Relaxed structures from a DFT study of these cases:
- interstitial I in Pt (Fm-3m)
- a neutral Pt vacancy in Pt (Fm-3m)
- I trapped at a vacancy in Pt (Fm-3m)
- I migration by the interstitial mechanism in Pt (Fm-3m); on the way I takes a site of Pt and pushes that atom out

They can include metastable forms, forms that only their symmetry keeps from distorting, and reference structures, such as a clean host or a free molecule. Many lattices were held, and may come from another functional. Learned potentials proposed many of the starting structures, and made any amorphous part.

A supercell (1 I and 108 Pt atoms), relaxed in r2SCAN:
109
Lattice="0 0 11.8328 11.8328 0 0 0 11.8328 0" pbc="T T T"
Pt 3.945 -0.001 0
Pt 11.831 -0.001 -0.001
Pt 0 3.945 0
Pt 3.945 3.945 0
I 1.974 1.975 1.972
Pt 4.395 1.97 1.975
Pt 7.89 1.972 1.972
Pt 11.386 1.971 1.976
Pt 6.011 4.037 1.972
Pt 9.767 4.039 1.972
Pt 1.97 4.396 1.975
Pt 4.038 6.012 1.972
Pt 7.888 5.972 1.971
Pt 11.737 6.013 1.972
Pt 1.972 7.89 1.972
Pt 5.972 7.889 1.971
Pt 9.804 7.889 1.971
Pt 4.038 9.768 1.972
Pt 7.889 9.804 1.971
Pt 11.737 9.765 1.973
Pt 1.969 11.385 1.976
Pt 6.014 11.738 1.972
Pt 9.767 11.738 1.973
Pt 3.947 3.947 3.947
Pt 11.831 3.948 3.948
Pt 3.946 11.83 3.947
Pt 11.83 11.83 3.948
Pt 6.014 1.972 4.039
Pt 9.765 1.973 4.04
Pt 7.889 3.974 3.972
Pt 5.927 5.927 3.97
Pt 9.85 5.927 3.971
Pt 1.973 6.014 4.039
Pt 3.974 7.89 3.972
Pt 7.888 7.888 3.981
Pt 11.803 7.889 3.973
Pt 1.972 9.764 4.04
Pt 9.85 9.85 3.972
Pt 5.927 9.85 3.971
Pt 7.89 11.803 3.973
Pt 1.97 1.971 4.394
Pt 5.927 3.971 5.926
Pt 9.85 3.972 5.927
Pt 3.972 5.927 5.926
Pt 7.888 5.93 5.931
Pt 11.807 5.927 5.927
Pt 5.93 7.889 5.93
Pt 9.847 7.888 5.931
Pt 3.972 9.85 5.927
Pt 7.888 9.847 5.931
Pt 11.806 9.849 5.928
Pt 5.927 11.806 5.926
Pt 9.85 11.806 5.928
Pt 4.039 1.972 6.01
Pt 7.888 1.973 5.973
Pt 11.737 1.972 6.012
Pt 1.973 4.039 6.01
Pt 1.973 7.888 5.973
Pt 1.972 11.737 6.011
Pt 1.972 1.972 7.886
Pt 5.971 1.973 7.888
Pt 9.804 1.973 7.888
Pt 3.973 3.972 7.888
Pt 7.888 3.982 7.89
Pt 11.805 3.974 7.888
Pt 5.929 5.929 7.891
Pt 9.848 5.93 7.89
Pt 1.974 5.972 7.889
Pt 3.983 7.888 7.89
Pt 7.888 7.888 7.891
Pt 11.797 7.888 7.89
Pt 1.973 9.804 7.888
Pt 5.93 9.848 7.89
Pt 9.847 9.847 7.89
Pt 3.973 11.805 7.888
Pt 7.888 11.797 7.889
Pt 11.804 11.804 7.887
Pt 4.037 1.972 9.766
Pt 7.889 1.973 9.806
Pt 11.739 1.972 9.763
Pt 1.973 4.037 9.766
Pt 7.888 5.929 9.849
Pt 1.973 7.889 9.806
Pt 5.929 7.889 9.849
Pt 9.848 7.888 9.848
Pt 7.888 9.848 9.848
Pt 1.972 11.739 9.764
Pt 5.925 3.97 9.852
Pt 9.852 3.971 9.851
Pt 3.971 5.925 9.852
Pt 11.808 5.926 9.851
Pt 3.971 9.853 9.851
Pt 11.807 9.852 9.851
Pt 5.926 11.808 9.852
Pt 9.852 11.808 9.85
Pt 1.97 1.97 11.383
Pt 6.011 1.972 11.74
Pt 9.769 1.973 11.739
Pt 1.972 6.011 11.739
Pt 1.972 9.769 11.739
Pt 7.89 3.971 11.805
Pt 5.926 5.925 11.807
Pt 9.852 5.926 11.806
Pt 3.972 7.891 11.805
Pt 7.888 7.888 11.795
Pt 11.806 7.89 11.804
Pt 5.927 9.852 11.807
Pt 9.852 9.852 11.806
Pt 7.891 11.806 11.804

A supercell (1 I and 108 Pt atoms), relaxed in r2SCAN:
109
Lattice="0 0 11.8328 11.8328 0 0 0 11.8328 0" pbc="T T T"
Pt 9.88 1.972 0.036
Pt 11.815 3.961 0.017
Pt 9.851 5.905 0.009
Pt 1.952 5.951 0.044
Pt 3.914 7.889 0.043
Pt 7.918 7.89 0.028
Pt 11.806 7.89 0.017
Pt 1.951 9.828 0.044
Pt 9.85 9.873 0.009
Pt 11.813 11.815 0.018
Pt 3.989 4.003 0.057
Pt 5.917 6.015 0.09
Pt 5.916 9.764 0.09
Pt 3.988 11.774 0.058
Pt 1.896 1.97 0.17
Pt 5.931 1.972 0.454
Pt 11.8 1.971 2.007
Pt 1.952 3.992 2.003
Pt 9.851 3.955 1.959
Pt 7.921 5.919 1.972
Pt 11.801 5.919 1.971
Pt 3.917 5.962 2.014
Pt 1.92 7.889 1.994
Pt 5.939 7.889 2.025
Pt 9.866 7.889 1.969
Pt 3.917 9.815 2.016
Pt 7.92 9.86 1.973
Pt 11.8 9.859 1.973
Pt 1.951 11.785 2.006
Pt 9.849 11.822 1.96
Pt 3.875 1.973 2.084
Pt 7.967 1.973 2.066
Pt 5.916 4.037 2.068
Pt 5.916 11.742 2.07
Pt 1.911 1.973 3.942
Pt 5.92 1.974 3.944
Pt 9.889 1.974 3.942
Pt 3.913 3.991 3.942
Pt 7.918 3.977 3.942
Pt 11.807 3.964 3.941
Pt 1.92 5.942 3.942
Pt 9.867 5.916 3.942
Pt 5.938 5.972 3.943
Pt 3.909 7.888 3.944
Pt 7.945 7.888 3.943
Pt 11.791 7.888 3.942
Pt 1.919 9.835 3.944
Pt 5.938 9.805 3.944
Pt 9.865 9.862 3.943
Pt 3.913 11.787 3.944
Pt 7.917 11.804 3.944
Pt 11.805 11.814 3.943
Pt 3.872 1.973 5.802
Pt 7.97 1.976 5.818
Pt 5.915 4.038 5.817
Pt 5.914 11.74 5.817
Pt 11.801 1.973 5.878
Pt 1.95 3.991 5.881
Pt 9.852 3.957 5.926
Pt 7.921 5.919 5.913
Pt 11.801 5.92 5.912
Pt 3.916 5.96 5.872
Pt 1.919 7.888 5.891
Pt 5.938 7.888 5.861
Pt 9.866 7.888 5.915
Pt 3.915 9.816 5.872
Pt 7.92 9.859 5.913
Pt 11.8 9.858 5.912
Pt 1.95 11.787 5.881
Pt 9.85 11.824 5.926
Pt 5.931 1.972 7.426
Pt 1.893 1.973 7.72
Pt 9.88 1.973 7.85
Pt 3.987 4.003 7.829
Pt 1.95 5.951 7.842
Pt 5.916 6.014 7.796
Pt 3.913 7.889 7.842
Pt 1.95 9.828 7.841
Pt 5.916 9.763 7.795
Pt 3.987 11.775 7.828
Pt 7.828 0.026 7.911
Pt 7.83 3.92 7.911
Pt 11.813 3.963 7.869
Pt 9.852 5.905 7.877
Pt 7.919 7.889 7.856
Pt 11.806 7.889 7.868
Pt 9.851 9.873 7.875
Pt 11.813 11.815 7.867
I 3.206 1.973 9.86
Pt 5.601 1.974 9.856
Pt 8.096 1.972 9.859
Pt 11.792 1.972 9.86
Pt 9.881 3.981 9.86
Pt 1.894 4.113 9.859
Pt 5.934 4.402 9.86
Pt 3.874 6.029 9.859
Pt 7.97 6.013 9.859
Pt 11.801 5.953 9.86
Pt 1.911 7.89 9.859
Pt 5.921 7.889 9.859
Pt 9.89 7.89 9.859
Pt 3.873 9.749 9.858
Pt 7.969 9.765 9.857
Pt 11.801 9.826 9.859
Pt 5.931 11.376 9.858
Pt 1.894 11.666 9.858
Pt 9.88 11.796 9.859
Pt 7.828 0.024 11.807
Pt 7.83 3.92 11.808

A supercell (1 I and 107 Pt atoms), relaxed in r2SCAN:
108
Lattice="0 0 11.8328 11.8328 0 0 0 11.8328 0" pbc="T T T"
Pt 3.952 0 0.003
Pt 7.881 0.001 0
Pt 5.916 1.977 0
Pt 9.824 2.005 0.003
Pt 0 3.944 0
Pt 3.961 3.96 0
Pt 1.977 5.913 -0.001
Pt 9.857 5.913 -0.001
Pt 0 7.881 0
Pt 3.959 7.873 0
Pt 7.875 7.873 -0.001
Pt 2.007 9.827 0.003
Pt 5.917 9.856 0
I 11.816 11.816 0.001
Pt 2.008 0.001 2.005
Pt 5.918 0 1.978
Pt 9.825 0.001 2.009
Pt 0.004 2.004 2.004
Pt 3.957 1.98 1.98
Pt 7.875 1.98 1.98
Pt 5.916 3.949 1.978
Pt 1.98 3.954 1.979
Pt 9.853 3.954 1.979
Pt 0 5.913 1.975
Pt 3.948 5.916 1.978
Pt 7.885 5.915 1.977
Pt 1.979 7.875 1.979
Pt 5.917 7.883 1.977
Pt 9.853 7.873 1.98
Pt 11.831 9.825 2.007
Pt 3.958 9.853 1.98
Pt 7.878 9.852 1.98
Pt 0 0.001 3.949
Pt 5.917 1.978 3.949
Pt 3.949 3.95 3.95
Pt 7.883 3.949 3.95
Pt 1.977 5.916 3.948
Pt 5.916 5.917 3.947
Pt 9.856 5.914 3.948
Pt 3.948 7.883 3.948
Pt 7.884 7.882 3.95
Pt 5.918 9.853 3.948
Pt 3.96 -0.001 3.959
Pt 7.874 -0.001 3.961
Pt 1.98 1.979 3.956
Pt 9.854 1.981 3.955
Pt 0.001 3.959 3.959
Pt -0.001 7.873 3.958
Pt 1.979 9.853 3.953
Pt 9.853 9.852 3.957
Pt 1.977 -0.001 5.914
Pt 9.857 0 5.917
Pt 0.001 1.977 5.916
Pt 3.948 1.978 5.916
Pt 7.884 1.978 5.916
Pt 1.978 3.947 5.917
Pt 5.916 3.948 5.917
Pt 9.856 3.948 5.916
Pt 0.001 5.917 5.917
Pt 3.946 5.917 5.917
Pt 7.886 5.916 5.917
Pt 1.977 7.885 5.916
Pt 5.916 7.884 5.917
Pt 9.856 7.883 5.918
Pt 0 9.856 5.915
Pt 3.947 9.853 5.914
Pt 7.885 9.854 5.917
Pt 5.915 11.831 5.916
Pt 0.001 0 7.883
Pt 3.96 -0.001 7.871
Pt 7.871 0 7.871
Pt 1.98 1.977 7.878
Pt 5.916 1.977 7.883
Pt 9.854 1.979 7.875
Pt 3.948 3.948 7.884
Pt 7.884 3.949 7.883
Pt 0.001 3.958 7.874
Pt 1.977 5.915 7.886
Pt 5.916 5.916 7.885
Pt 9.857 5.915 7.885
Pt 0.001 7.875 7.876
Pt 3.948 7.883 7.884
Pt 7.884 7.883 7.884
Pt 1.98 9.854 7.875
Pt 5.915 9.854 7.885
Pt 9.854 9.854 7.878
Pt 2.01 0 9.828
Pt 9.822 0.001 9.822
Pt -0.001 2.002 9.829
Pt 0.004 9.83 9.828
Pt 5.915 0 9.856
Pt 3.958 1.979 9.854
Pt 7.876 1.979 9.852
Pt 5.916 3.948 9.854
Pt 1.979 3.952 9.854
Pt 9.854 3.953 9.853
Pt 0.001 5.913 9.857
Pt 3.947 5.915 9.855
Pt 7.886 5.915 9.854
Pt 1.979 7.876 9.854
Pt 5.916 7.884 9.855
Pt 9.855 7.876 9.853
Pt 3.955 9.853 9.854
Pt 7.875 9.853 9.852
Pt 2.008 2.004 11.832
Pt 7.872 3.959 11.832
Pt 5.916 5.917 11.831
Pt 9.824 9.825 11.831
